Simulation summary

With a fit to the RPA's screening (on r²SCAN's bands), we obtain for Zn3InGaO6 [R3m] an inverse screening length μ of 1.42 Å⁻¹. With a fit to the RPA's screening (on r²SCAN's bands), we obtain for double perovskite barium zinc tungstate an inverse screening length μ of 1.45 Å⁻¹.